Calculated properties

We ran anisotropic Eliashberg theory in PBEsol on Hf2Nb9Tc [P4/mmm] and found that its superconducting temperature by anisotropic Eliashberg theory is 13.0 K.

We ran anisotropic Eliashberg theory in PBEsol on cubic O3Re and found that its superconducting temperature by anisotropic Eliashberg theory is 0.0 K.

We ran anisotropic Eliashberg theory in PBEsol on intermetallic NaBi2 [Cmmm] and found that its superconducting temperature by anisotropic Eliashberg theory is 3.3 K.

When CuBe [P213] is calculated with anisotropic Eliashberg theory in PBEsol, the superconducting temperature by anisotropic Eliashberg theory is 5.4 K.

We ran anisotropic Eliashberg theory in PBEsol on LiPd3H4 (lithium palladium hydride) [Pbam] and found that its superconducting temperature by anisotropic Eliashberg theory is 11.9 K.

We ran anisotropic Eliashberg theory in PBEsol on intermetallic Mo2Tc [P-3m1] and found that its superconducting temperature by anisotropic Eliashberg theory is 23.3 K.

We ran anisotropic Eliashberg theory in PBEsol on Li5RhN4 (lithium rhodium nitride) [P4/m] and found that its superconducting temperature by anisotropic Eliashberg theory is 4.6 K.

We ran anisotropic Eliashberg theory in PBEsol on ZrNb13N (zirconium niobium nitride) [P4/mmm] and found that its superconducting temperature by anisotropic Eliashberg theory is 13.8 K.

When NaLiC12 [Immm] is calculated with anisotropic Eliashberg theory in PBEsol, the superconducting temperature by anisotropic Eliashberg theory is 1.0 K.

When LuSc3Mo4C8 (lutetium scandium molybdenum carbide) [P-3m1] is calculated with anisotropic Eliashberg theory in PBEsol, the superconducting temperature by anisotropic Eliashberg theory is 32.3 K.

We ran anisotropic Eliashberg theory in PBEsol on intermetallic HfZr2TiPt4 [P1] and found that its superconducting temperature by anisotropic Eliashberg theory is 0.0 K.

We ran anisotropic Eliashberg theory in PBEsol on Ti2Pt15Sn3 [R-3m] and found that its superconducting temperature by anisotropic Eliashberg theory is 0.0 K.

We ran anisotropic Eliashberg theory in PBEsol on YZr2N3 (yttrium zirconium nitride) [P4/nmm] and found that its superconducting temperature by anisotropic Eliashberg theory is 8.3 K.

When Sc4ZrP5 (scandium zirconium phosphide) [P63/mmc] is calculated with anisotropic Eliashberg theory in PBEsol, the superconducting temperature by anisotropic Eliashberg theory is 2.2 K.

When ScTe (scandium telluride) [P4/nmm] is calculated with anisotropic Eliashberg theory in PBEsol, the superconducting temperature by anisotropic Eliashberg theory is 0.4 K.

We ran anisotropic Eliashberg theory in PBEsol on CNTh2 [R-3m] and found that its superconducting temperature by anisotropic Eliashberg theory is 2.0 K.

We ran anisotropic Eliashberg theory in PBEsol on HfTi3N4 [Pm-3m] and found that its superconducting temperature by anisotropic Eliashberg theory is 11.2 K.

We ran anisotropic Eliashberg theory in PBEsol on NbB2 (niobium boride) [I41/amd] and found that its superconducting temperature by anisotropic Eliashberg theory is 7.2 K. In experiments on NbB2 (P6/mmm), the superconducting temperature is 0.62 K (conflicting reports).

When ScO [Fm-3m] is calculated with anisotropic Eliashberg theory in PBEsol, the superconducting temperature by anisotropic Eliashberg theory is 18.3 K.

When BaAg3AlSi (barium silver aluminum silicide) [P-6m2] is calculated with anisotropic Eliashberg theory in PBEsol, the superconducting temperature by anisotropic Eliashberg theory is 4.1 K.

When TiNb2S6 (titanium niobium sulfide) [P-3m1] is calculated with anisotropic Eliashberg theory in PBEsol, the superconducting temperature by anisotropic Eliashberg theory is 16.8 K.

We ran anisotropic Eliashberg theory in PBEsol on MoRe3O8 (molybdenum rhenium oxide) [P2] and found that its superconducting temperature by anisotropic Eliashberg theory is 0.0 K.

We ran anisotropic Eliashberg theory in PBEsol on TiNb3 [Immm] and found that its superconducting temperature by anisotropic Eliashberg theory is 17.3 K. In the lab, Ti0.25Nb0.75 (alloy, Im-3m) shows a superconducting temperature of 9.93 K (magnetic).

When In3S4 (indium sulfide) [C2/m] is calculated with anisotropic Eliashberg theory in PBEsol, the superconducting temperature by anisotropic Eliashberg theory is 0.7 K.